{"compound": "tetragonal ordered Zr2Ge0.5Si0.5", "space_group": "I422, No. 97", "method": "PET-MAD-S 1.6 (machine-learned potential)", "C44 [GPa]": 84.15, "maximum zone-centre phonon frequency ω_max of the modelled cell [cm⁻¹]": 301.7, "νH": 0.241, "longitudinal wave velocity of the polycrystalline aggregate [km s⁻¹]": 5.617, "shear sound speed (polycrystalline) [km s⁻¹]": 3.283, "elastic-constant Debye temperature TD [K]": 400.1}
{"compound": "hexagonal TaMoN2", "space_group": "P-6, No. 174", "method": "PET-OMat-S (machine-learned potential)", "C44 [GPa]": 136.5, "νH": 0.331, "longitudinal wave velocity of the polycrystalline aggregate [km s⁻¹]": 6.554, "shear sound speed (polycrystalline) [km s⁻¹]": 3.293, "elastic-constant Debye temperature TD [K]": 491.9}
{"compound": "tetragonal ZrNbZn", "space_group": "I4mm, No. 107", "method": "PET-MAD-S 1.6 (machine-learned potential)", "C44 [GPa]": 64.48, "νH": 0.358, "longitudinal wave velocity of the polycrystalline aggregate [km s⁻¹]": 4.439, "shear sound speed (polycrystalline) [km s⁻¹]": 2.088, "elastic-constant Debye temperature TD [K]": 265.6}
{"compound": "rhombohedral SrMgAl2", "space_group": "R3m, No. 160", "method": "SevenNet-l3i5 (machine-learned potential)", "C44 [GPa]": 16.25, "νH": 0.307, "longitudinal wave velocity of the polycrystalline aggregate [km s⁻¹]": 5.139, "shear sound speed (polycrystalline) [km s⁻¹]": 2.712, "elastic-constant Debye temperature TD [K]": 301.1}
{"compound": "tetragonal BaEu3Zn2", "space_group": "P4mm, No. 99", "method": "PET-OMat-S (machine-learned potential)", "C44 [GPa]": 14.61, "νH": 0.192, "longitudinal wave velocity of the polycrystalline aggregate [km s⁻¹]": 2.586, "shear sound speed (polycrystalline) [km s⁻¹]": 1.597, "elastic-constant Debye temperature TD [K]": 160.8}
{"compound": "rhombohedral Pd5Sn", "space_group": "R32, No. 155", "method": "MACE-MPA-0 (machine-learned potential)", "C44 [GPa]": 30.35, "νH": 0.385, "longitudinal wave velocity of the polycrystalline aggregate [km s⁻¹]": 4.210, "shear sound speed (polycrystalline) [km s⁻¹]": 1.824, "elastic-constant Debye temperature TD [K]": 242.4}
{"compound": "trigonal ordered Cd0.5Zn0.5S0.75Te0.25", "space_group": "P3m1, No. 156", "method": "PET-OMAD-S (machine-learned potential)", "C44 [GPa]": 15.80, "νH": 0.353, "longitudinal wave velocity of the polycrystalline aggregate [km s⁻¹]": 4.016, "shear sound speed (polycrystalline) [km s⁻¹]": 1.913, "elastic-constant Debye temperature TD [K]": 222.4}
{"compound": "TiMo5Si4", "space_group": "P4/mmm", "method": "MACE-MPA-0 (machine-learned potential)", "C44 [GPa]": 44.82, "νH": 0.354, "longitudinal wave velocity of the polycrystalline aggregate [km s⁻¹]": 6.255, "shear sound speed (polycrystalline) [km s⁻¹]": 2.974, "elastic-constant Debye temperature TD [K]": 408.3}
{"compound": "rhombohedral Sb2S2Se", "space_group": "R3m, No. 160", "method": "MACE-MPA-0+D3(BJ) (machine-learned potential)", "C44 [GPa]": 23.42, "νH": 0.309}
{"compound": "SrAu2Sn", "space_group": "R-3m", "method": "SevenNet-0 (machine-learned potential)", "C44 [GPa]": 17.17, "νH": 0.376, "longitudinal wave velocity of the polycrystalline aggregate [km s⁻¹]": 2.778, "shear sound speed (polycrystalline) [km s⁻¹]": 1.240, "elastic-constant Debye temperature TD [K]": 140.3}
{"compound": "LiHg2TlS4", "space_group": "I-42m", "method": "optB88-vdW", "C44 [GPa]": 19.98, "νH": 0.362, "longitudinal wave velocity of the polycrystalline aggregate [km s⁻¹]": 3.108, "shear sound speed (polycrystalline) [km s⁻¹]": 1.445, "elastic-constant Debye temperature TD [K]": 164.1}
{"compound": "trigonal MgYGaGe2", "space_group": "P3m1, No. 156", "method": "MACE-MPA-0 (machine-learned potential)", "C44 [GPa]": 27.60, "νH": 0.273, "longitudinal wave velocity of the polycrystalline aggregate [km s⁻¹]": 4.371, "shear sound speed (polycrystalline) [km s⁻¹]": 2.442, "elastic-constant Debye temperature TD [K]": 287.7}
{"compound": "tetragonal CuGa3As2Se2", "space_group": "P-4m2, No. 115", "method": "DFT (LDA)", "C44 [GPa]": 47.35, "νH": 0.294, "longitudinal wave velocity of the polycrystalline aggregate [km s⁻¹]": 4.729, "shear sound speed (polycrystalline) [km s⁻¹]": 2.553, "elastic-constant Debye temperature TD [K]": 304.1}
{"compound": "cubic Mg2AuCu", "space_group": "Fm-3m, No. 225", "method": "DFT (LDA)", "C44 [GPa]": 69.08, "νH": 0.338}
{"compound": "trigonal Ba3Se2Te", "space_group": "P-3m1, No. 164", "method": "PET-OMAD-S (machine-learned potential)", "C44 [GPa]": 28.39, "νH": 0.268, "longitudinal wave velocity of the polycrystalline aggregate [km s⁻¹]": 3.433, "shear sound speed (polycrystalline) [km s⁻¹]": 1.932, "elastic-constant Debye temperature TD [K]": 191.5}
{"compound": "rhombohedral ordered CdS0.4Se0.2Te0.4", "space_group": "R3m, No. 160", "method": "PET-OMat-S (machine-learned potential)", "C44 [GPa]": 13.17, "νH": 0.342, "longitudinal wave velocity of the polycrystalline aggregate [km s⁻¹]": 3.451, "shear sound speed (polycrystalline) [km s⁻¹]": 1.692, "elastic-constant Debye temperature TD [K]": 180.5}
{"compound": "trigonal SrSn2S3", "space_group": "P-3m1, No. 164", "method": "PET-MAD-S 1.6 (machine-learned potential)", "C44 [GPa]": 42.67, "νH": 0.260, "longitudinal wave velocity of the polycrystalline aggregate [km s⁻¹]": 4.587, "shear sound speed (polycrystalline) [km s⁻¹]": 2.613, "elastic-constant Debye temperature TD [K]": 292.5}
{"compound": "tetragonal LaRu2Zn2C", "space_group": "P4/mmm, No. 123", "method": "PET-OMAD-S (machine-learned potential)", "C44 [GPa]": 54.89, "νH": 0.287, "longitudinal wave velocity of the polycrystalline aggregate [km s⁻¹]": 5.405, "shear sound speed (polycrystalline) [km s⁻¹]": 2.953, "elastic-constant Debye temperature TD [K]": 394.1}
{"compound": "Ir4Cu", "space_group": "I4/m", "method": "PET-OMat-S (machine-learned potential)", "C44 [GPa]": 161.6, "νH": 0.293, "longitudinal wave velocity of the polycrystalline aggregate [km s⁻¹]": 4.865, "shear sound speed (polycrystalline) [km s⁻¹]": 2.634, "elastic-constant Debye temperature TD [K]": 362.6}
{"compound": "cubic Li3PSe4 (lithium tetraselenophosphate)", "space_group": "P-43m, No. 215", "method": "DFT (LDA)", "C44 [GPa]": 2.06, "νH": 0.322, "longitudinal wave velocity of the polycrystalline aggregate [km s⁻¹]": 2.371, "shear sound speed (polycrystalline) [km s⁻¹]": 1.216, "elastic-constant Debye temperature TD [K]": 133.2}
{"compound": "cubic MgPtPdSi", "space_group": "F-43m, No. 216", "method": "DFT (PBEsol)", "C44 [GPa]": 42.42, "intraband plasma frequency ωp (isotropic average) [eV]": 7.087, "mean ρ0 × λ over crystal directions [10⁻¹⁶ Ω m²]": 8.252, "νH": 0.425, "longitudinal wave velocity of the polycrystalline aggregate [km s⁻¹]": 4.397, "shear sound speed (polycrystalline) [km s⁻¹]": 1.592}
{"compound": "trigonal AlSiO3", "space_group": "P-31m, No. 162", "method": "PET-MAD-S 1.6 (machine-learned potential)", "C44 [GPa]": 58.13, "νH": 0.261, "longitudinal wave velocity of the polycrystalline aggregate [km s⁻¹]": 9.426, "shear sound speed (polycrystalline) [km s⁻¹]": 5.364, "elastic-constant Debye temperature TD [K]": 805.1}
{"compound": "tetragonal MgFePt2", "space_group": "P4/mmm, No. 123", "method": "SevenNet-l3i5 (machine-learned potential)", "remark": "doubtful: it relaxed to a cell whose proportions differ from the given one's by over 8%", "C44 [GPa]": 65.73, "νH": 0.372, "longitudinal wave velocity of the polycrystalline aggregate [km s⁻¹]": 4.587, "shear sound speed (polycrystalline) [km s⁻¹]": 2.068, "elastic-constant Debye temperature TD [K]": 285.6}
{"compound": "tetragonal BaZn3Ga", "space_group": "I4mm, No. 107", "method": "PET-OMAD-S (machine-learned potential)", "C44 [GPa]": 30.39, "νH": 0.307, "longitudinal wave velocity of the polycrystalline aggregate [km s⁻¹]": 3.509, "shear sound speed (polycrystalline) [km s⁻¹]": 1.852, "elastic-constant Debye temperature TD [K]": 222.6}
{"compound": "trigonal V6CN2", "space_group": "P-31m, No. 162", "method": "SevenNet-0 (machine-learned potential)", "C44 [GPa]": 90.46, "νH": 0.387, "longitudinal wave velocity of the polycrystalline aggregate [km s⁻¹]": 8.079, "shear sound speed (polycrystalline) [km s⁻¹]": 3.474, "elastic-constant Debye temperature TD [K]": 530.1}
{"compound": "Ba2CaTe3", "space_group": "P-3m1", "method": "PET-OMAD-S (machine-learned potential)", "C44 [GPa]": 28.50, "νH": 0.253, "longitudinal wave velocity of the polycrystalline aggregate [km s⁻¹]": 3.442, "shear sound speed (polycrystalline) [km s⁻¹]": 1.980, "elastic-constant Debye temperature TD [K]": 194.6}
{"compound": "tetragonal Cs4Li4PoTe3", "space_group": "I4mm, No. 107", "method": "PET-MAD-S 1.6 (machine-learned potential)", "C44 [GPa]": 6.96, "νH": 0.263, "longitudinal wave velocity of the polycrystalline aggregate [km s⁻¹]": 2.589, "shear sound speed (polycrystalline) [km s⁻¹]": 1.467, "elastic-constant Debye temperature TD [K]": 147.5}
{"compound": "rhombohedral ZnPbPAs", "space_group": "R3m, No. 160", "method": "PET-OMAD-S (machine-learned potential)", "C44 [GPa]": 17.58, "νH": 0.294, "longitudinal wave velocity of the polycrystalline aggregate [km s⁻¹]": 3.698, "shear sound speed (polycrystalline) [km s⁻¹]": 1.997, "elastic-constant Debye temperature TD [K]": 228.0}
{"compound": "tetragonal ordered CuIn0.5Al0.5Se2", "space_group": "I-42m, No. 121", "method": "DFT (PBEsol)", "C44 [GPa]": 34.80, "νH": 0.334, "longitudinal wave velocity of the polycrystalline aggregate [km s⁻¹]": 4.365, "shear sound speed (polycrystalline) [km s⁻¹]": 2.179, "elastic-constant Debye temperature TD [K]": 257.4}
{"compound": "tetragonal ZrTi2Ag", "space_group": "P4/mmm, No. 123", "method": "PET-OMAD-S (machine-learned potential)", "C44 [GPa]": 61.56, "νH": 0.356, "longitudinal wave velocity of the polycrystalline aggregate [km s⁻¹]": 4.562, "shear sound speed (polycrystalline) [km s⁻¹]": 2.154, "elastic-constant Debye temperature TD [K]": 275.3}
{"compound": "tetragonal ordered InP0.6As0.4", "space_group": "I-4m2, No. 119", "method": "GFN1-xTB (tight binding)", "C44 [GPa]": 24.61, "νH": 0.353, "empirically estimated Vickers hardness [GPa]": 3.034, "longitudinal wave velocity of the polycrystalline aggregate [km s⁻¹]": 4.204, "shear sound speed (polycrystalline) [km s⁻¹]": 2.004, "elastic-constant Debye temperature TD [K]": 223.4}
{"compound": "tetragonal IrRh2Pt", "space_group": "I4/mmm, No. 139", "method": "MACE-MPA-0 (machine-learned potential)", "C44 [GPa]": 180.8, "νH": 0.292, "longitudinal wave velocity of the polycrystalline aggregate [km s⁻¹]": 5.478, "shear sound speed (polycrystalline) [km s⁻¹]": 2.967, "elastic-constant Debye temperature TD [K]": 404.6}